{"compound": "GaAl₂N₃", "space_group": "P3m1", "system": "P3m1 order with 33% unlike pairs", "method": "r²SCAN+rVV10", "remark": "doubtful: it includes the strain energy of another functional's geometry", "total energy with respect to the P3m1 configuration with 17% unlike-atom pairs [meV/atom]": 0.742}